Crystal, Case, Functional, Remark, Result
amorphous HfO2 with 6.7 F/nm², "ligand transfer F* + SiCl(CH3)3 → Cl* + SiF(CH3)3, which hands Cl to a top Hf atom (originally bonded to 5 F and 1 O), cell area 1.19 nm²", RPBE//r²SCAN+rVV10, "not checked against measurements; one patch of a glass that a learned potential made; the surface is metastable, as it has a lower form", "adsorption energy of the reactant in the initial state, negative when bound 0.05 eV; reaction energy from the separated reactants to the separated products -0.04 eV; reaction energy before product desorption, relative to the separated reactants 0.20 eV; desorption energy of the product molecule -0.24 eV"
Ge(111) with a monolayer of H (one on each outermost Ge atom), "etch step (*Ge)2GeF2 + HCl(g) → (*Ge)GeClF2 + *GeH (HCl breaking the Ge-Ge back bond; once the site has reacted with 1 HF), in-plane cell area of 1.25 nm²", HSE06-D3(BJ)//r²SCAN+rVV10, not checked against measurements, energy of adsorption before reaction (negative = favourable) -0.32 eV; ΔE (separated reactants → product) -0.14 eV
(101)-oriented alpha-cristobalite SiO2 with a silanol number of 4.9 OH/nm2 (all single silanols), "reaction O-SiHCl(OH)* + H2O → O-SiH(OH)2* + HCl (co-reactant's ligand exchange; following O-H* + SiHCl3 → O-SiHCl2* + HCl and then O-SiHCl2* + H2O → O-SiHCl(OH)* + HCl; the grafted Si is bonded to one O of the surface), simulation cell of area 1.63 nm²", rev-vdW-DF2//r²SCAN+rVV10, not checked against measurements, "pre-reaction adsorption energy (negative = energetically favorable) -0.72 eV; reaction energy from separated reactants to separated products 0.06 eV; E(separated products) − E(separated reactants) at the best site found -0.18 eV; ΔE (separated reactants → adsorbed products, before desorption) -0.37 eV; desorption energy of the gaseous byproduct 0.43 eV"
β-Si3N4(0001) with 6.0 NH2 and 6.0 NH per nm², "reaction N-Si(SiCl3)Cl2* + NH2 → N-Si(SiCl3)Cl(NH2)* + Cl (ligand's substitution by a radical; following N-H* + Si2Cl6 → N-Si(SiCl3)Cl2* + HCl; the grafted Si is bonded to one NH of the surface; SiCl3 = trichlorosilyl), 1.50 nm² cell", RPBE//r²SCAN+rVV10, "not checked against measurements; a state is metallic, and so sensitive to the k-mesh; the surface has already gained unpaired spins", pre-reaction adsorption energy (negative = energetically favorable) -0.88 eV
Si(111) with a monolayer of H (one on each outermost Si atom), "etch step (*Si)3Si(OCH3) + H2O(g) → (*Si)2Si(OCH3)(OH) + *SiH (H2O breaking the Si-Si back bond), in-plane cell area of 1.15 nm²", r²SCAN+rVV10, not checked against measurements, energy of adsorption before reaction (negative = favourable) -0.29 eV; ΔE (separated reactants → product) -0.09 eV
"diamond(100)-2×1 with two H per surface dimer, one on each atom", "etch step (*C)2(*CH)CH + H(g) → (*C)(*CH)CH2 + *C• (H• breaking the C-C back bond), cell area 1.01 nm²", RPBE//r²SCAN+rVV10, not checked against measurements, "adsorption energy of the reactant in the initial state, negative when bound 0.08 eV; ΔE_rxn (separated reactants → product) 0.82 eV"
a-InGaZnO4 (6.9 OH/nm²), "reaction O-H* + GaCl3 → O-GaCl2* + HCl (first ligand exchange), simulation cell of area 1.16 nm²", r²SCAN+rVV10, not checked against measurements; includes a rearrangement of the surface; one patch of a glass that a learned potential made, pre-reaction adsorption energy (negative = energetically favorable) -2.32 eV
"Si0.5Ge0.5(100)-(2×1), with one H on each dimer atom", "etch step (*Ge)(*GeH)(*Si)Si(OH) + H2O(g) → (*Ge)(*Si)Si(OH)2 + *GeH2 (H2O breaking the Si-Ge dimer bond), at the Si that starts bonded to O at 1.66, Si at 2.36, Ge at 2.40 and Ge at 2.46 Å, whose 2.46 Å bond breaks, 1.22 nm² cell", RPBE//r²SCAN+rVV10, not checked against measurements; one random arrangement of the alloy, energy of adsorption before reaction (negative = favourable) -0.15 eV
clean monoclinic ZrO2(001) surface, "etch step *ZrBr + HBr(g) → *ZrBr-Br + H (on 1 O), where Br is shared with Zr (HBr splitting its H-Br bond; once the site has reacted with 1 HBr), in-plane cell area of 1.07 nm²", HSE06-D3(BJ)//r²SCAN+rVV10, "not checked against measurements; the surface is metastable, as it has a lower form", energy of adsorption before reaction (negative = favourable) -0.55 eV; ΔE (separated reactants → product) -1.48 eV
"hydroxylated α-Al2O3(0001), with 15.3 bridging OH per nm²", "reaction O-H* + Ti(OMe)4 → O-Ti(OMe)3* + MeOH (first ligand exchange), 1.37 nm² cell", rev-vdW-DF2//r²SCAN+rVV10, not checked against measurements, "pre-reaction adsorption energy (negative = energetically favorable) -1.22 eV; reaction energy from separated reactants to separated products -0.63 eV; E(separated products) − E(separated reactants) at the best site found -0.98 eV; ΔE (separated reactants → adsorbed products, before desorption) -1.38 eV; desorption energy of the gaseous byproduct 0.75 eV"
β-ZrF4(-111) slab, "ligand transfer F* + B(CH3)3 → CH3* + BF(CH3)2, which hands CH3 to a top Zr atom (originally bonded to 6 F), cell area 1.80 nm²", rev-vdW-DF2//r²SCAN+rVV10, not checked against measurements, "adsorption energy of the reactant in the initial state, negative when bound -0.26 eV; reaction energy from the separated reactants to the separated products 0.89 eV; reaction energy before product desorption, relative to the separated reactants 0.58 eV; desorption energy of the product molecule 0.31 eV"